compound & symmetry & method & remark & result & measured \\
\hline
ZnYAs & P-6m2 & PET-OMat-S (machine-learned potential) & - & cell volume per atom 20.3 Å3/atom & - \\
AuAgTe$_2$ & P3m1 & HSEsol+SOC & - & cell volume per atom 28.8 Å3/atom & - \\
cubic CaGeO3 perovskite & Pm-3m & r²SCAN & doubtful: two programs disagree under PBEsol & static relative permittivity 38.2 & CaGeO3 (perovskite, Pnma): static permittivity 25 (approximate, decompressed high-pressure phase, infrared reflectivity) \\
ZnCdPdSc & F-43m & r²SCAN & - & cell volume per atom 17.3 Å3/atom & - \\
GaMg$_2$La$_3$ & P-3m1 & r²SCAN & - & E$_f$ -0.29 eV atom⁻¹ & - \\
AlInNbHf & P4mm & HSE06 & - & Θ$_D$ (elastic) 342.6 K & - \\
Ti2LiSn & Cmmm & HSE06 & - & cell volume per atom 17.3 Å3/atom & - \\
AlIn$_3$N$_3$Sb & Pmm2 & LDA & - & density of states within about 0.2 eV of the Fermi energy 0.143 states/eV per atom & - \\